Computed values

Crystal & System & Theory & Remark & Result \\
\hline
amorphous Al2O3 film surface with an areal OH density of 7.2/nm² & reaction AlMe3 → AlMe2* + Me* (AlMe3 = trimethylaluminium) at a full inhibitor layer of aniline (bound by aniline + OH* → C6H6N* + H2O; 4.5 per nm²), A = 1.11 nm² per cell & r2SCAN+rVV10 & not checked against measurements; in the adsorbed product the ligand only bridges to the surface; one patch of a glass that a learned potential made; the slab has a lower form & reaction energy (from the separated reactants to the adsorbed products) 1.39 eV \\
clean Ru(0001) & reaction Ru(dmpd)2 → C14H21Ru* + H* (by C-H scission; Ru(dmpd)2 = bis(2,4-dimethylpentadienyl)ruthenium) at a full inhibitor layer of acetic acid (bound by AcOH → C2H3O2* + ½ H2; 7.6 per nm²), less one molecule per cell,, A = 1.57 nm² per cell & r2SCAN+rVV10 & not checked against measurements; a product has no bond to the surface, and might desorb & reaction energy (from the separated reactants to the adsorbed products) 0.45 eV \\
Mo(C2H5)Cl3* + H* → MoCl3* + C2H6* on Mo(110) & - & optB88-vdW//rev-vdW-DF2 & this method puts whole depositions too far uphill; a bond is so stretched that an adsorbate may be little more than its pieces & reaction energy (each species adsorbed separately) 0.88 eV \\
otherwise adsorbate-free Si(001)-(2×1) & reaction I* + H* → HI(g) (recombinative desorption) at the two atoms of one dimer (Ge-I and Ge-H), A = 2.36 nm² per surface cell & RPBE//r2SCAN+rVV10 & not checked against measurements & reaction energy (to the separated products) 1.55 eV; reaction energy (to the adsorbed products, before desorption) 1.45 eV; desorption energy of the gaseous product 0.10 eV \\
reaction TaCp(CO)2* → TaCp(CO)* + CO* on Si-terminated TaSi2(10-12) & - & optB88-vdW//rev-vdW-DF2 & this method puts whole depositions too far uphill; the surface itself rearranges & reaction energy (each species adsorbed separately) -0.49 eV \\
hydrogenated amorphous silicon nitride (SiN:H) with 20% H (modelled as Si44N62H26) & reaction Si-N + H2O → Si-OH + H-N of one molecule with one Si-N bond, at one 1.8 Å bond picked as typical, with the attacked Si bonded to 4 N, and the leaving N to 3 Si at angles of 113° and 140° to the bond & r2SCAN+rVV10 & this method missed its lab check on reaction energies; the glass is a bond-switching model; the attacked bond doesn't fully break; includes a lasting rearrangement of the glass & reaction energy (from the free gas and the empty glass, negative if favourable) 1.25 eV \\
methylated a-SiO2 representing SiOCH, with surface densities of 2.8 nm⁻² for Si-CH3 and 1.4 nm⁻² for OH & reaction O-H* + Hf(NEtMe)4 → O-Hf(NEtMe)3* + HNEtMe (Hf(NEtMe)4 = tetrakis(ethylmethylamido)hafnium), A = 1.45 nm² per cell & r2SCAN+rVV10 & not checked against measurements; one patch of a glass that a learned potential made; the slab may have a lower form & reaction energy (from the separated reactants to the adsorbed products) -2.46 eV; reaction energy (from the separated reactants to the separated products) -1.43 eV; reaction energy (from the separated reactants to the separated products, with the surface annealed) -1.57 eV; desorption energy of the gaseous product 1.04 eV \\
amorphous Si3N4 with surface densities of 4.3 NH2 and 4.3 NH per nm² & reaction N-H* + HfCp2Cl2 → N-Hf(C5H5)2Cl* + HCl (HfCp2Cl2 = dichlorobis(cyclopentadienyl)hafnium) at a full inhibitor layer of acetylacetone (enol) (bound by Hacac + NH2* → C5H7O2* + NH3; 3.4 per nm²), less one molecule per cell,, A = 1.16 nm² per cell & rev-vdW-DF2//r2SCAN+rVV10 & not checked against measurements; its edge-sharing tetrahedra may be unusually reactive; one patch of a glass that a learned potential made; the slab has a lower form & reaction energy (from the separated reactants to the separated products) 2.24 eV \\
BHOC(CH3)(CHC(CH3)(O))* → acac* + BH* on Cu(111) & acac: acetylacetonate & rev-vdW-DF2 & not checked against measurements & reaction energy (each species adsorbed separately) 0.80 eV \\
cyclo[C(CH2CH3)(SiH2)CHCHCHCH]* → cyclo[C(CH2CH3)(SiH)CHCHCHCH]* + H* on Ni-terminated δ-Ni2Si(100) (axes b < a < c) & - & r2SCAN+rVV10//rev-vdW-DF2 & not checked against measurements & reaction energy (each species adsorbed separately) 0.00 eV \\
Si(111) with a monolayer of H (one on each outermost Si atom) & etch step (*Si)3SiBr + HBr(g) → (*Si)2SiBr2 + *SiH (HBr breaking the Si-Si back bond), simulation cell of 1.15 nm² & r2SCAN+rVV10 & not checked against measurements; other bonds change too & reaction energy (from the separated reactants to the product) 0.42 eV \\
reaction Ti(N(CH3)2)2(Cp)* → Ti(N(CH3)2)(Cp)* + N(CH3)2* on Si-terminated C49-TiSi2(021) (axes a < c < b) & - & RPBE//rev-vdW-DF2 & this method puts whole depositions too far uphill & reaction energy (each species adsorbed separately) -0.87 eV \\
cyclo[CCCH2CH2CCCH2CH]* → cyclo[CCCH2CHCCCHCH2]* + H* on Ir(211) & - & r2SCAN+rVV10//rev-vdW-DF2 & not checked against measurements & reaction energy (each species adsorbed separately) -0.29 eV \\
Ta(NH3)F3(ads) → Ta(NH2)F3(ads) + H(ads) on ε-TaN(10-11) (N termination) & - & optB88-vdW//rev-vdW-DF2 & this method puts whole depositions too far uphill & reaction energy (each species adsorbed separately) -1.62 eV \\
bare tetragonal SrTiO3(001), TiO2-ended & etch step *OH + *OH → *O + H2O(g) (H2O forming from OH and a neighbouring OH; once the site has reacted with 2 HBr), 1.21 nm² cell & r2SCAN+rVV10 & not checked against measurements; other bonds change too; the initial surface may have a lower form & reaction energy (to the separated products, at the best site found) 1.55 eV \\
reaction Co(tmeda)Cl2* + SiCl3* → Co(tmeda)Cl* + SiCl4* on Si-terminated CoSi2(111) & tmeda: tetramethylethylenediamine & r2SCAN+rVV10//rev-vdW-DF2 & this method puts whole depositions too far uphill & reaction energy (each species adsorbed separately) 0.51 eV \\
surface reaction between WCl5* and AlH3* giving AlH3Cl* and WCl4* on tungsten (110) & - & rev-vdW-DF2 & this method puts whole depositions too far uphill & reaction energy (each species adsorbed separately) -0.84 eV \\
the reaction CH2* + O* → CH* + OH* on Rh(211) & - & optB88-vdW//rev-vdW-DF2 & not checked against measurements & reaction energy (each species adsorbed separately) -0.53 eV \\
the reaction Al(CH3)2(Cp)* → Al(CH3)(Cp)* + CH3* on Al/Co-terminated CoAl(110) & - & rev-vdW-DF2 & this method puts whole depositions too far uphill & reaction energy (each species adsorbed separately) -1.40 eV \\
dissociation of adsorbed acac into adsorbed CH3C(O)CHC(CH2)O and H on Co(0001) & acac: acetylacetonate & optB88-vdW//rev-vdW-DF2 & not checked against measurements & reaction energy (each species adsorbed separately) 0.00 eV \\
CH3OH(ads) → CH2OH(ads) + H(ads) on NiSi(010) (Ni/Si termination, b < a < c) & - & rev-vdW-DF2 & not checked against measurements & reaction energy (each species adsorbed separately) -0.44 eV \\
Al(CH3)2ClF* + TiF3* → Ti(CH3)F3* + Al(CH3)ClF* on Al3Ti(110) (Al termination) & - & r2SCAN+rVV10//rev-vdW-DF2 & this method puts whole depositions too far uphill; may include the slab's own magnetism & reaction energy (each species adsorbed separately) -0.75 eV \\
SiO2 glass with six Si atoms per OH group (represented by Si36O75H6) & reaction Si-O + HCl → Si-Cl + H-O of one molecule with one Si-O bond, single 1.64 Å bond picked for low TS energy, attacked Si 4-fold coordinated by O, leaving O 2-fold coordinated by Si, bond angle at that O 125° & PBE0-D3(BJ) on r2SCAN+rVV10 geometries & the same calculation in r2SCAN+rVV10 missed its lab check on reaction energies; the glass is a bond-switching model & reaction energy (from the free gas and the empty glass, negative if favourable) 0.16 eV \\
cleavage of surface-bound PH into adsorbed H and P atoms on the Ru/Si-terminated (110) facet of RuSi (isostructural with CsCl) & - & RPBE//rev-vdW-DF2 & not checked against measurements & reaction energy (each species adsorbed separately) -0.09 eV \\